Simulation summary

Formula	System	Method	Remark	Result
bare (0001) face of ruthenium	reaction [C2F3O2]* + Hf(NMe2)4 → NMe2* + [C2F3O2]Hf(NMe2)3* (Hf(NMe2)4 = tetrakis(dimethylamido)hafnium) at a full inhibitor layer of CF3COOH (bound by CF3COOH → C2O2F3* + ½ H2; 6.3 per nm²), less one molecule per cell,, 1.57 nm² supercell	r2SCAN+rVV10	not checked against measurements; from a constrained structure, not a true saddle; the adsorbed precursor is ionized, so this holds only at about one per cell	activation barrier (from the adsorbed state) 1.40 eV
Hf0.5Zr0.5O2:Ge (Pca2₁, Ge on 6.25% of cation sites)	(001) epitaxial film, biaxial strain of +1%, alloy modelled by one Hf15Zr15Ge2O64 SQS, spatially uniform switching via a tetragonal structure	LDA	not checked against measurements; the tetragonal structure is distorted	switching barrier 34.0 meV per formula unit; energy of the reversed state relative to the start, with the dopants left in place 8.7 meV per formula unit; spontaneous polarization (half the charge switched along c) 45.5 μC/cm²
Cl-terminated Si(111)	reaction SiH3(g) + Cl* → SiH3Cl(g) (abstraction by a radical) at a surface Si atom, 1.15 nm² supercell	HSE06-D3(BJ)//r2SCAN+rVV10 with a CCSD(T) cluster correction	r2SCAN+rVV10 missed its lab check on barriers; a barrierless path may exist	activation barrier (from the adsorbed state) 0.33 eV; transition-state energy (relative to the separated reactants) 0.16 eV; reverse barrier (from the adsorbed products) 1.05 eV; overall barrier (largest rise from any state to a later one, desorption included) 0.33 eV
SiN:H (amorphous, H content 20 at.%, model Si44N62H26)	one Ar atom, at the migration bottleneck of one model cell, inside a ring containing 8 Si and 8 N, centre 1.36 Å from the nearest atom of the guest-free glass, minimum guest–host distance 2.22 Å (Ar–H)	r2SCAN on r2SCAN+rVV10 geometries	not checked against measurements; the glass is a bond-switching model	barrier to permeation (highest point of the easiest path through the glass, relative to the free gas) 2.89 eV; barrier to diffusion (highest point of the easiest path through the glass, relative to the lowest site) 2.42 eV
the reaction W(CH3C(CH2)(CH3)N)((CH3)3CN)* → W((CH3)3CN)* + CH3C(CH2)(CH3)N* on W(110)	-	harmonic transition-state theory on rev-vdW-DF2	this method missed its lab check on barriers; a ligand is bound by another atom than usual	log10 of the forward rate constant in s⁻¹ (200 °C) 5.2; log10 of the forward rate constant in s⁻¹ (300 °C) 6.9; log10 of the forward rate constant in s⁻¹ (400 °C) 8.0
exchange reaction AlH(CH3)2(g) + SiH2I2(g) → AlH(CH3)I(g) + SiH2ICH3(g)	-	ωB97X-D3(BJ)	-	Al-I distance (new bond in the first product) 2.46 Å; Al-I Mayer bond order (new bond in the first product) 1.16; Hirshfeld charge on the Al in the first product 0.49 e
reactant-side complex (gas-phase protolysis, PtCl2(CO)2 + N2H4 → Pt(NH2NH)Cl(CO)2 + HCl)	2S+1 = 1	ωB97X-D3(BJ)	-	Pt-Cl distance (bond that the reaction breaks) 2.30 Å; Pt-Cl Mayer bond order (bond that the reaction breaks) 0.75; H-N distance (bond that the reaction breaks) 1.02 Å; H-N Mayer bond order (bond that the reaction breaks) 0.99; Pt-N distance (bond that the reaction forms) 2.85 Å; Pt-N Mayer bond order (bond that the reaction forms) 0.06
B1 MgO	vacancy–vacancy complex (v_{O}–v_{O}), energetically preferred configuration in each charge state	r2SCAN	not checked against measurements	relaxation volume (charge 0) 4.1 Å³; slope of the formation energy with tensile biaxial strain in the (001) plane (charge 0, minimum over orientations) -61 meV/%; slope of the formation energy with tensile biaxial strain in the (001) plane (charge 0, maximum over orientations) -56 meV/%; slope of the formation energy with tensile strain under uniaxial stress along [110] (charge 0, minimum over orientations) -29 meV/%; slope of the formation energy with tensile strain under uniaxial stress along [110] (charge 0, maximum over orientations) -27 meV/%